| Compound | Space group | Theory | Atomic volume [Å³ per atom] |
|---|---|---|---|
| LiUF6 | R-3, no. 148 | r2SCAN+U | 14.1 |